With r²SCAN, we obtain for near-interface C_O in an a-SiO2/a-InGaZnO4 stack (1.7 Å into the amorphous InGaZnO4 from interface 1) (remark: one site in one model; one charge is only metastable; the glass itself may hold the carrier; includes a wider rearrangement of the stack; an unsure charge correction; its depth differs with its charge; the same calculation in HSE06 missed its lab check) an ε(+6/+4) − E_VBM, a-InGaZnO4 of 1.65 eV.